Task: estimate the r2SCAN+rVV10 result for monoclinic Pt₃Se₂ (space group C2/m).
Answer: net moment 0.00 μB per atom

Task: estimate the r2SCAN result for hexagonal Al₅C₃N (space group P6₃mc).
Answer: net moment 0.00 μB per atom

Q: What does r2SCAN+rVV10 give for CTeO5 (space group C2/m)?
A: The net moment is 0.00 μB per atom.

Task: estimate the r2SCAN+rVV10 result for Cu2CTe3 (space group C2/m).
Answer: net moment 0.00 μB per atom

Q: What does r2SCAN give for tetragonal TiCr₂Ir₃ (space group I4₁/amd)?
A: The net moment is 0.00 μB per atom.

Q: What does r2SCAN+U give for tetragonal Cr₂WO₄Cl₄ (space group I4₁/amd)?
A: The net moment is 0.00 μB per atom.

Task: estimate the r2SCAN result for orthorhombic ScW₄B (space group Cmcm) (remark: the magnetic order is undecided).
Answer: net moment 0.11 μB per atom

Q: What does PBEsol give for trigonal Ti₄NbAl (space group P3m1)?
A: The net moment is 0.00 μB per atom.